- threefold-coordinated Si atom bonded to two Si and one O, close to the Al2O3/Si(001) interface, 0.6 Å into the Si from interface 2, the lower (001) face of Si against Al2O3, total charge 0, reaction: Si• + H2O → Si-OH + H: RPBE + transition-state theory with a kT/h prefactor (remark: one path at one site in one model; a route with other bond changes is lower; the released atom ends up bonded, not free; not checked against measurements) log10 of the zero-point-corrected forward rate per second (at 125 °C) -2.2, log10 of the zero-point-corrected forward rate per second (at 400 °C) 4.2
- Si-Si cleavage by aqueous HF/HCl in silicon modeled as the Si(SiH3)2(OH)-SiH3 cluster, 3 further explicit waters, etchant at 1 mol/L, its parts already together, associative path: ωB97M-V/SMD//B3LYP-D4 (remark: this method missed its lab check; the change with temperature is unreliable) Gibbs energy barrier at 80 °C (largest rise from the reactants or any minimum reached first) 127.2 kJ/mol, log10 of the Eyring rate per bond in s⁻¹ (80 °C, 1 mol/L of preassociated etchant) -6.0
- Ir(hfac)(CO)2 adsorbed on Ir(211), hfac: hexafluoroacetylacetonate: RPBE//rev-vdW-DF2 (remark: the same calculation in rev-vdW-DF2 missed its lab check; some starts fell apart, so it may be short-lived) adsorption energy (negative if bound) -1.64 eV, formation energy (against Ir(s), CH4(g), H2O(g), HF(g) and H2(g)) 13.94 eV
- interstitial O in amorphous In-Ga-Zn-O with an In:Ga:Zn atomic ratio of 3:1:2, at a site where it rests at charge 0 as a peroxide ion, with O bonded to Ga at 1.86 Å, In at 2.27 Å, and O bonded to Zn at 2.02 Å, In at 2.32 Å, Fermi level at the conduction band minimum, against ½O2: r2SCAN (remark: a learned potential made the glass; not checked against measurements, and a related check on crystals missed; one site in one model) formation energy (charge 0) 0.53 eV, formation energy (charge -2) -0.26 eV
- bare RuAl(110), C atom (in C4H4S; bonded to H, C and S, and to Al and Ru of the surface) of reacted thiophene (rearranged), coverage 1.00 per nm²: r2SCAN+rVV10 (remark: other products may be lower) bond length C-H 1.10 Å, bond length C-C 1.44 Å, bond length C-S 2.01 Å, bond length C-Al (to the surface) 2.12 Å, bond length C-Ru (to the surface) 2.37 Å, height above the adsorbate-free surface's top heavy atom 1.8 Å
- unpassivated Si(100) surface, p(2×2) reconstruction with buckled dimers, etch step (*Si)2(*SiCl)SiCl → the surface without it + SiCl2(g) (SiCl2 leaving, with its neighbour's Cl; once the site has reacted with 1 Cl2), 1.18 nm² cell: RPBE//r2SCAN+rVV10 (remark: r2SCAN+rVV10 missed its lab check on desorption; for the first to leave a perfect terrace) reaction energy (to the separated products) 4.18 eV, desorption energy of the gaseous product 1.87 eV
- elementary step C2H2_ad → 2 CH_ad on Rh(111) with an O precoverage of 11.9 × 10¹⁴ atoms/cm², 1.01 nm² cell: r2SCAN+rVV10//rev-vdW-DF2 (remark: the same calculation in rev-vdW-DF2 missed its lab check on clean surfaces' barriers; the layer rearranges into a higher form than its reference, and a lower one may exist; the slab's lower magnetic state isn't used) activation barrier from the adsorbed reactant 1.45 eV, reverse activation barrier from the separately adsorbed products 1.30 eV
- pair of neutral O and Ti atoms in vacuum, lowest electronic state found, relative to the separate atoms: scalar-relativistic r2SCAN (remark: not checked against measurements) interaction energy (0.4 Å apart) 787.4 eV, interaction energy (0.45 Å apart) 581.9 eV, interaction energy (0.5 Å apart) 427.9 eV, interaction energy (0.6 Å apart) 227.3 eV
- 4H-SiC in P6_3mc, Pd interstitial defect: DD-RSH-CAM (remark: a lower state may be missing; a further charge may be stable; this method missed its lab check) highest stable charge 2 e, lowest stable charge 0.00 e
- O-site vacancy in amorphous quaternary In–Ga–Zn–O, In:Ga:Zn = 3:2:1, 174-atom sample no. 1: HISS (remark: a learned potential made the glass; not checked against measurements; the highest saddle's energy is only estimated) long-range migration barrier from the deepest site (charge +2) 1.88 eV
- MgAl2O4 spinel in Fd-3m, substitutional Cr on the Mg site, with the pure elements as reservoirs: HSE06 (remark: a hybrid suits this metal reservoir poorly; not checked against measurements) formation energy with Fermi level in mid gap 2.82 eV, most stable charge with Fermi level in mid gap 1 e, formation energy with Fermi level at valence band top (charge +3) -3.11 eV, formation energy with Fermi level at valence band top (charge +2) -3.06 eV, formation energy with Fermi level at valence band top (charge +1) -0.77 eV, formation energy with Fermi level at valence band top (charge 0) 2.93 eV
- amorphous phase of In-Ga-Zn-O with 1:3:2 cation stoichiometry, H atom (of a hydroxyl; nearest O at 0.995 and 1.63 Å; its O has Ga at 1.90 Å (which has 4 O), Ga at 1.96 Å (4 O)) at an O vacancy holding two H (charge +2; as one H on metal and a hydroxyl; the missing O was bonded to 2 In and 1 Ga; nearest metals Ga at 1.9 Å, In at 2.1 Å, In at 2.2 Å, Ga at 3.2 Å and Ga at 3.2 Å): LAK on r2SCAN geometries (remark: such values missed their lab check, which had only other elements; a learned potential made the glass) quadrupole coupling C_Q of ²H 0.200 MHz, field-gradient asymmetry η 0.10